Simulation summary

[EAM (force field)] Co₂Pd₅AuNi₆ intermetallic in C2, no. 5: modulus of rigidity (Hill average) = 45.12 GPa, E_Hill = 123.5 GPa, max. Γ phonon freq. (computed cell) = 260.8 cm-1, energy relative to the composition-weighted average of CoPd₃Ni₃ and CoAu₃Ni₃ in their Imm2 forms = -1.668 meV/atom, Poisson's ratio (Hill) = 0.368, longitudinal wave speed cL in a polycrystal = 4.445 km/s
[SevenNet-0 (machine-learned potential)] Al₂NPTi₆ in C2/m, no. 12: modulus of rigidity (Hill average) = 39.42 GPa, E_Hill = 106.3 GPa, max. Γ phonon freq. (computed cell) = 516.8 cm-1, Poisson's ratio (Hill) = 0.349, longitudinal wave speed cL in a polycrystal = 6.435 km/s, polycrystalline shear wave velocity = 3.099 km/s
[MEAM (force field)] MnFe₂Co intermetallic in P6̄m2, no. 187: modulus of rigidity (Hill average) = 52.03 GPa, E_Hill = 142.2 GPa, C11 = 249.3 GPa, C12 = 146.2 GPa, C13 = 127.6 GPa, C33 = 296.7 GPa
[EAM (force field)] WPt₁₂Cu₃ intermetallic in P4/mmm, no. 123: modulus of rigidity (Hill average) = 65.52 GPa, E_Hill = 180.8 GPa, C11 = 315.6 GPa, C12 = 227.9 GPa, C13 = 219.6 GPa, C33 = 288.9 GPa
[PET-MAD-S 1.6+D3(BJ) (machine-learned potential)] Ca2BiF in P21/c: modulus of rigidity (Hill average) = 23.94 GPa, E_Hill = 60.36 GPa, Poisson's ratio (Hill) = 0.261, longitudinal wave speed cL in a polycrystal = 3.891 km/s, polycrystalline shear wave velocity = 2.213 km/s, ΘD (elastic) = 246.7 K
[SevenNet-0 (machine-learned potential)] silver copper gallium selenide (AgCuGa₂Se₄) in I4̄, no. 82: modulus of rigidity (Hill average) = 16.48 GPa, E_Hill = 44.74 GPa, C11 = 66.94 GPa, C12 = 45.34 GPa, C13 = 45.38 GPa, C33 = 64.74 GPa
[PET-OMat-S (machine-learned potential)] Zr₅FeZn₄ intermetallic in P4/mmm, no. 123: modulus of rigidity (Hill average) = 27.28 GPa, E_Hill = 75.55 GPa, C11 = 141.1 GPa, C12 = 88.92 GPa, C13 = 98.13 GPa, C33 = 128.8 GPa
[GFN1-xTB (tight binding)] Ge₅Si₇ in Pmm2, no. 25: modulus of rigidity (Hill average) = 40.39 GPa, E_Hill = 103.4 GPa, Poisson's ratio (Hill) = 0.280, HV (empirical estimate) = 6.099 GPa